When La3Pd4Ga4 (Immm) is calculated with r2SCAN meta-GGA, the incompressibility is 83 GPa. When rhombohedral Al<sub>4</sub>As<sub>4</sub>InSb (R3m, #160) is calculated with PET-OMAD-S+D3(BJ) (machine-learned potential), the incompressibility is 64 GPa. When tetragonal Fe<sub>4</sub>RuV<sub>5</sub> (P4/mmm, #123) is calculated with r2SCAN meta-GGA (remark: doubtful), the incompressibility is 131 GPa. We ran r2SCAN meta-GGA on hexagonal O<sub>6</sub>Ru<sub>2</sub>Sr (P6<sub>3</sub>/mcm, #193) and found that its incompressibility is 104 GPa. When BaBiAgSSe2 (Cmcm) is calculated with PET-OMAD-S+D3(BJ) (machine-learned potential), the incompressibility is 56 GPa. When ZrTiGe2Te2 (P4mm) is calculated with PET-MAD-S 1.6 (machine-learned potential), the incompressibility is 73 GPa. We ran PET-OMAD-S (machine-learned potential) on monoclinic As<sub>2</sub>BaGeSr (P2<sub>1</sub>, #4) and found that its incompressibility is 37 GPa. We ran DFT (PBEsol) on cubic O<sub>6</sub>Ra<sub>2</sub>SbSc (Fm-3m, #225) and found that its incompressibility is 148 GPa. When RhGaO4 (I41md) is calculated with DFT (PBEsol), the incompressibility is 227 GPa. We ran SevenNet-l3i5+D3(BJ) (machine-learned potential) on tetragonal CuSbSr<sub>2</sub> (I4/mmm, #139) and found that its incompressibility is 41 GPa. In experiments on F2Mg (P42/mnm), the bulk modulus is 101.32 GPa (tetragonal). We ran GAM on rutile F<sub>2</sub>Mg (P4<sub>2</sub>/mnm, #136) and found that its incompressibility is 94 GPa. When cubic AlCo<sub>2</sub>Ru (Fm-3m, #225) is calculated with PET-OMat-S (machine-learned potential), the incompressibility is 186 GPa. Experimentally, CdSe (P63mc) has a bulk modulus of 53 GPa. We ran Stillinger-Weber (force field) on hexagonal CdSe and found that its incompressibility is 54 GPa. We ran DFT (PBEsol) on monoclinic ordered Mg<sub>0.5</sub>Hg<sub>0.5</sub>S (Cm, #8) and found that its incompressibility is 56 GPa. We ran DFT (PBEsol) on tetragonal Co<sub>2</sub>FeNi (P4mm, #99) and found that its incompressibility is 221 GPa. We ran PET-OMat-S (machine-learned potential) on monoclinic Co<sub>3</sub>NiPt (Cm, #8) and found that its incompressibility is 206 GPa.